Simulation summary

At the r2SCAN ΔSCF level, a defect pair of a S-for-O substitution and a S-for-O substitution in monoclinic hafnia (#14) (charge +2, on the O site with 3 Hf at 2.04 to 2.14 Å, atom: Hf with 6 O at 2.01 to 2.86 Å and 2 S at 2.42 to 2.49 Å, 2.4 Å from the defect) (remark: such values missed their lab check, which had only other elements; the frozen core may make Hf's shifts 10 to 20% too large) shows a ΔBE(Hf 4f) vs. defect-free bulk of 0.14 eV, a Hf 4f initial-state CLS vs. defect-free bulk of 0.38 eV and a screening contribution to the Hf 4f binding-energy shift with respect to the pristine crystal of -0.24 eV.